Simulation summary

* Ga6PSb5 [Pm], neutral Sb vacancy (site 2 of 5), 24-atom cell: DFT-LDA density of states within about 0.4 eV of the Fermi level 0.141 states/eV per atom
* tetragonal Co4 Sn6 Y1 [#121], (001) facet, 4.6 Å film: r2SCAN meta-GGA density of states within about 0.2 eV of the Fermi level 0.595 states/eV per atom